Calculated properties

Mo3Si4Zr2(010) surface [P2_1/c, monoclinic], 10.1 Å slab; AM05; work function 3.36 eV